monoclinic Mn₄ScN₅ (space group C2/m) by r²SCAN => V/N 9.6 A^3/atom